| crystal | space group | method | result |
|---|---|---|---|
| CuBi$_2$CaBa$_2$F$_{14}$ | C2/c | r²SCAN | distance between the nearest copper and fluorine atoms 1.89 angstrom; distance between the nearest bismuth and fluorine atoms 2.18 angstrom; distance between the nearest calcium and fluorine atoms 2.23 angstrom; distance between the nearest barium and fluorine atoms 2.59 angstrom |
| RbMnPaS$_3$ (rubidium manganese protactinium sulfide) | Cmcm | r²SCAN+rVV10 | distance between the nearest manganese and sulfur atoms 2.37 angstrom; distance between the nearest protactinium and sulfur atoms 2.72 angstrom; distance between the nearest rubidium and sulfur atoms 3.32 angstrom |